DFT results

* ScTa2Ru(010) (space group Immm), 4.5 Å film: HISS (remark: doubtful: it includes the strain energy of another functional's geometry) surface energy per unit area 2.26 J m⁻²
* Na3GaI4 (space group I4/mmm), (100) surface, 6.4 Å film: WC (remark: doubtful: it includes the strain energy of another functional's geometry) surface energy per unit area 0.13 J m⁻²
* Ni2As(111) (space group Fm-3m), 9.3 Å film: MACE-MPA-0 (machine-learned potential) surface energy per unit area 0.91 J m⁻²
* Ni2Al5(001) (space group C2/c), 16.5 Å film: PET-OMat-S (machine-learned potential) surface energy per unit area 1.50 J m⁻²
* CsCdAs (space group P4/nmm), (100) surface, 13.8 Å film: MS1 (remark: doubtful: it includes the strain energy of another functional's geometry) surface energy per unit area 0.30 J m⁻²
* Pd2AgSn(110) (space group Fm-3m), 6.8 Å film: HSE12 (remark: doubtful: it includes the strain energy of another functional's geometry) surface energy per unit area 1.04 J m⁻²
* Fe4Pd4Ni(001) (space group I4/mmm), 3.6 Å film: r2SCAN+rVV10 (remark: doubtful: it includes the strain energy of another functional's geometry) surface energy per unit area 2.21 J m⁻²
* Ti4GaGeN2 (space group P-6m2), (11-20) surface, 6.0 Å film: PBEsol surface energy per unit area 2.25 J m⁻²